{"compound": "anatase (TiO₂)", "system": "germanium on the titanium site, charge +1, spin 1/2, about Cs symmetry, nucleus: Ti with 6 O at 1.87 to 2.30 Å, 2.3 Å from the atom with the most spin", "method": "r2SCAN on HSE06 geometries", "quadrupole coupling constant eQV_zz/h for titanium-47 [MHz]": 26.0, "spin density integrated over the atom's Voronoi cell [electrons]": -0.011}
{"compound": "initially bare diamond(100), with symmetric dimers (2×1), after adsorbing 15.8 F per nm²", "system": "1.01 nm² cell", "method": "r2SCAN+rVV10", "remark": "r2SCAN+rVV10's magnetism here may be an artefact", "broken back-bond count per simulation cell": 0.0}
{"compound": "gaseous OsO3F", "system": "name: fluorotrioxoosmium", "method": "r2SCAN-D4//ωB97X-D3(BJ)", "remark": "not checked against measurements", "ionisation energy (vertical) [eV]": 9.86, "adiabatic ionization potential [eV]": 9.31, "vertical first electron affinity [eV]": 2.07, "adiabatic electron affinity EA_ad [eV]": 2.97, "VDE (anion) [eV]": 3.67}
{"compound": "(Si2Ga)≡N• dangling bond near the Si₃N₄/polar Al₀.₂₅Ga₀.₇₅N interfaces", "system": "1.5 Å into the amorphous Si3N4 from interface 1, the metal face, (0001), of Al0.25Ga0.75N against Si3N4, total charge 0, reaction: N• + H2 → N-H + H", "method": "HISS", "remark": "one path at one site in one model; the bonds that change differ from those named; the released atom ends up bonded, not free; not checked against measurements", "final-state energy on the reaction path, measured from the unreacted neutral dangling bond and isolated H₂ [eV]": -1.67, "reaction energy for infinitely separated reactants and products [eV]": -0.56}
{"compound": "P42/nmc-phase HfO₂ with 6.25% Sn cation substitution and uncompensated vacancies on 3.12% of the O sites", "system": "fully relaxed Hf₃₀Sn₂O₆₂ supercell, one special quasi-random structure", "method": "r²SCAN", "remark": "the same calculation in r2SCAN+rVV10 missed its lab check", "energy relative to the polar orthorhombic Pca2_1 phase [meV per formula unit]": 47.2}
{"compound": "cleavage of the Si-N bond in Si(NHSiH₃)₂(OH)-NHSiH₃ (Si3N4 cluster model) by aqueous HF in the presence of H₃PO₄", "system": "with 3 extra water molecules treated explicitly, 1 mol L⁻¹ preassembled etchant, via an associative pathway", "method": "ωB97M-V/SMD//B3LYP-D4", "remark": "this method missed its lab check", "electronic energy of INT3 (adduct) relative to the separated reactants [kJ/mol]": -128.7, "IM4 adduct electronic energy relative to the sum of the isolated reactant energies [kJ/mol]": -116.1, "ΔE_elec of TS4 (Si–O cleavage) vs. separated reactants [kJ/mol]": -64.3, "electronic energy of the fifth intermediate (adduct) relative to the separated reactants [kJ/mol]": -100.5, "electronic energy of the sixth intermediate relative to the separated reactants (adduct) [kJ/mol]": -101.1, "ΔE_elec of TS5 (Si-N bond rupture) relative to infinitely separated reactants [kJ/mol]": -73.9}
{"compound": "amorphous oxide of In and Zn in the atomic ratio 1:3", "system": "interstitial H (charge 0; as H on metal; nearest metals Zn at 1.7 Å, Zn at 2.1 Å, Zn at 2.8 Å, Zn at 3.0 Å and Zn at 3.1 Å)", "method": "r²SCAN", "remark": "not checked against measurements; a learned potential made the glass; the structure isn't a minimum in HSE06; this form is never the stable one in HSE06", "standard deviation of the full EPR spectrum due to In, Ga and H hyperfine splittings [mT]": 16.3, "standard deviation of the full EPR spectrum due to In, Ga and H hyperfine splittings excluding the largest-contributing nucleus [mT]": 4.5, "spin delocalization (participation ratio, fraction of the ~150-atom cell)": 0.045}
{"compound": "In2O3 (Ia-3) with Al on 6.25% of the In sites (1.9×10²¹ cm⁻³)", "system": "periodic array of neutral dopants, site beside 6 O, at the undoped r2SCAN lattice, site symmetry -3, no spin-orbit coupling", "method": "LAK on r2SCAN geometries", "remark": "not checked against measurements; another form is close in energy, and other methods may prefer it", "dopant-induced VB edge shift (host-core reference) [eV]": 0.048, "unfolded spectral weight of the valence band maximum [%]": 88, "Al character of the VBM [%]": 0.1, "CBM shift upon doping, with host-core alignment [eV]": 0.044, "spectral weight retained by the conduction band edge [%]": 100, "Al contribution to the conduction band minimum [%]": 1.6}